Simulation summary

LaCu2Ga3 (space group P6/mmm) | AM05 (remark: without LO-TO splitting) | highest-frequency Γ mode without LO–TO splitting 277 cm^-1
CdSnSe2 (space group P4/mmm) | PBEsol+D3(BJ) (remark: without LO-TO splitting) | highest-frequency Γ mode without LO–TO splitting 146 cm^-1
ScCu₄Zn (space group F4̄3m) | DFT-PBEsol | compression modulus 133 GPa
PbAu2ZnGa (space group P3m1) | BEEF-vdW | atomic volume 23.9 Å3/atom